{"formula": "amorphous SiO2 with 4.1 OH per nm²", "case": "surface O atom (bonded to Si, and to Hf of the adsorbate; level with the adsorbate-free surface's top heavy atom) beside the adsorbed product of the step O-H* + HfCl4 → O-HfCl3* + HCl, coverage 0.69 per nm²", "xc": "r²SCAN on r²SCAN+rVV10 geometries", "remark": "one small patch, and a learned potential made the glass; the surface is metastable, as it has a lower form; the product may have lower forms", "ground-state QTAIM charge of O [e]": -1.45, "net Bader charge of the core-ionized oxygen atom, core-hole charge included [e]": -0.83}